Calculated properties

formula & system & theory & remark & result \\
\hline
amorphous indium gallium zinc oxide with an atomic ratio of In:Ga:Zn = 2:1:2 & nearest metal to an H on metal at an O vacancy holding one H (charge +1) & HSE06 ΔSCF on r2SCAN geometries & not checked against measurements; a learned potential made the glass; some sites include a lasting rearrangement of the glass & Ga 2p binding energy shift scatter (1σ, 9 sites where the selected atom is Ga) 0.13 eV; In 3d binding energy shift scatter (1σ, 4 sites where the selected atom is In) 0.21 eV; Zn 2p binding energy shift scatter (1σ, 8 sites where the selected atom is Zn) 0.26 eV \\
amorphous InGaZnO4 of low density (5.53 g/cm³) & metal atom (of those within 4 Å) whose 1s level changes most at interstitial H (charge +1) & LAK ΔSCF on r2SCAN geometries & not checked against measurements; a learned potential made the glass; some sites include a lasting rearrangement of the glass & Ga 2p binding energy shift scatter (1σ, 12 sites where the selected atom is Ga) 0.27 eV; In 3d binding energy shift scatter (1σ, 12 sites where the selected atom is In) 0.32 eV \\
amorphous indium gallium zinc oxide with an atomic ratio of In:Ga:Zn = 2:1:1 & nearest metal to an H on metal at an O vacancy holding one H (charge -1; with two electrons trapped on metals) & LAK ΔSCF on r2SCAN geometries & not checked against measurements; a learned potential made the glass; most sites may ionize in a larger cell; some sites aren't minima in HSE06; some sites include a lasting rearrangement of the glass; most sites are probably less stable than at charge +1 & Ga 2p binding energy shift scatter (1σ, 10 sites where the selected atom is Ga) 0.34 eV \\
amorphous indium gallium zinc oxide with an atomic ratio of In:Ga:Zn = 3:1:1 & metal atom (of those within 4 Å) whose 1s level changes most at interstitial H (charge +1) & LAK ΔSCF on r2SCAN geometries & not checked against measurements; a learned potential made the glass & Ga 2p binding energy shift scatter (1σ, 4 sites where the selected atom is Ga) 0.13 eV \\
amorphous indium gallium zinc oxide with an atomic ratio of In:Ga:Zn = 1:3:6 & metal with a share of the trapped electrons at an O vacancy holding one H (charge -1; with two electrons trapped on metals) & HSE06 ΔSCF on r2SCAN geometries & not checked against measurements; a learned potential made the glass; some sites may ionize in a larger cell; some sites aren't minima in HSE06; some sites include a lasting rearrangement of the glass; most sites are probably less stable than at charge +1 & Ga 2p binding energy shift scatter (1σ, 23 sites where the selected atom is Ga) 0.24 eV \\
amorphous indium gallium zinc oxide with an atomic ratio of In:Ga:Zn = 1:3:2 & nearest metal to an H on metal at an O vacancy holding two H (charge +2) & LAK ΔSCF on r2SCAN geometries & not checked against measurements; a learned potential made the glass; some sites include a lasting rearrangement of the glass & Ga 2p binding energy shift scatter (1σ, 7 sites where the selected atom is Ga) 0.44 eV \\
amorphous Ga-Zn-O with Ga:Zn = 1:5 & nearest metal to an H on metal at an O vacancy holding one H (charge -1; with two electrons trapped on metals) & r2SCAN ΔSCF & not checked against measurements; a learned potential made the glass; some sites may ionize in a larger cell; most sites are probably less stable than at charge +1 & Ga 2p binding energy shift scatter (1σ, 4 sites where the selected atom is Ga) 0.37 eV \\